Q: What does TASK give for H_i near the a-Al2O3/a-SiO2 interface (0.3 Å from interface 2 in a-SiO2, bonded to 1 O for q = +1 and to 1 Al for q = -1) (remark: one site in one model; its depth differs with its charge; the same calculation in HSE06 missed its lab check)?
A: The defect level (+1/-1) above EV of a-Al2O3 is 3.08 eV.